First-principles data

Calculations on a P_i center in cristobalite-like GeSe2 (I-42d) with r2SCAN+rVV10 yield a Bader charge of the P atom in charge state +3 of 0.48 e.